DFT results

At the r2SCAN level, SrZrN2 (space group R-3m) shows a density of 5.89 g/cm³, an energy above competing phases of -85 meV/atom and a cohesive energy of 5.82 eV/atom.
According to r2SCAN+rVV10, AlCs2In2RbSe6 (space group #5) has a density of 4.51 g/cm³, an energy above competing phases of 34 meV/atom and a cohesive energy of 3.49 eV/atom.
According to r2SCAN+rVV10, CsLuO2 (space group #166) has a density of 8.10 g/cm³, an energy above competing phases of -13 meV/atom and a cohesive energy of 5.71 eV/atom. When CsLuO2 (phase not stated) is measured, the density is 7.8 g/cm³.
At the r2SCAN level, Mn6Si5 (space group #72) shows a density of 5.76 g/cm³, an energy above competing phases of 8 meV/atom, a cohesive energy of 4.22 eV/atom and a states at Fermi level of 0.31 per eV per atom.
At the r2SCAN level, La2O9Rb2Ta2 (space group #123) shows a density of 5.81 g/cm³, an energy above competing phases of 118 meV/atom and a cohesive energy of 6.44 eV/atom.
At the r2SCAN level, lanthanum orthovanadate (LaVO4) (space group #88) shows a density of 5.22 g/cm³, an energy above competing phases of 18 meV/atom and a cohesive energy of 6.60 eV/atom.
According to r2SCAN, fcc thulium has a density of 9.32 g/cm³ and a states at Fermi level of 1.49 per eV per atom. As measured, Tm (hexagonal, P63/mmc) has a density of 9.318 g/cm³ (293 K).
According to r2SCAN+rVV10, SnS (space group Cc) (no spin) has a density of 4.88 g/cm³ and a cohesive energy of 3.76 eV/atom. In experiments on SnS (Pnma), the cohesive energy is 682 kJ/mol (heats of formation). In experiments on SnS (orthorhombic, Pnma), the density is 5.22 g/cm³ (298 K).
At the r2SCAN+rVV10 level, Al4F30In4MgNi (space group #2) (spin polarisation off) shows a density of 4.33 g/cm³ and a cohesive energy of 4.67 eV/atom.
According to r2SCAN, Mg2Si2Th (space group #164) has a density of 4.71 g/cm³ and a cohesive energy of 4.17 eV/atom.
At the r2SCAN level, SnO2 (space group P321) shows a density of 7.01 g/cm³, an energy above competing phases of 55 meV/atom and a cohesive energy of 4.75 eV/atom. Experimentally, SnO2 (cassiterite, P42/mnm) has a density of 6.99 g/cm³ (gem-quality mineral). Experimentally, SnO2 (tetragonal, P42/mnm) has a cohesive energy of 4.733 eV per atom (atomization energy at 0 K).
At the r2SCAN+rVV10 level, Zr6TlB10Bi (space group P3m1) shows a density of 7.67 g/cm³, an energy above competing phases of 54 meV/atom, a cohesive energy of 6.67 eV/atom and a states at Fermi level of 0.11 per eV per atom.
According to r2SCAN+rVV10, H6Si2C2O3 (space group #5) has a density of 1.56 g/cm³, an energy above competing phases of 27 meV/atom and a cohesive energy of 4.87 eV/atom.
At the r2SCAN level, BrCd2PSSeZn2 (space group #17) shows a density of 4.79 g/cm³ and a cohesive energy of 2.58 eV/atom.
According to r2SCAN, AsGeHf2IrLu (space group #59) has a density of 12.18 g/cm³, an energy above competing phases of 43 meV/atom, a cohesive energy of 6.28 eV/atom and a states at Fermi level of 0.32 per eV per atom.
According to r2SCAN, Cs2Ge4N3Sc8 (space group #139) (spin polarisation off) has a density of 4.34 g/cm³, a cohesive energy of 4.84 eV/atom and a states at Fermi level of 0.414 per eV per atom.